Simulation summary

low-density non-crystalline InGaZnO4 (mass density 5.53 g/cm³), In atom (neighbours O at 2.05, 2.09, 2.15 and 2.40 Å; nearest metal Ga at 2.89 Å; 1.83 Å from the defect) at an O vacancy (charge +1; the missing O was bonded to 1 In and 2 Ga; nearest metals Ga at 1.7 Å, In at 1.8 Å, Ga at 2.5 Å, Zn at 3.4 Å and In at 3.4 Å) by HSE06 on r2SCAN geometries (remark: a learned potential made the glass; this form is never the stable one in HSE06) → s-projected atomic spin population (PAW sphere) 0.048 electrons, p-electron spin moment of the atom within its PAW sphere 0.050 electrons, d spin density integrated over the atom's PAW sphere 0.020 electrons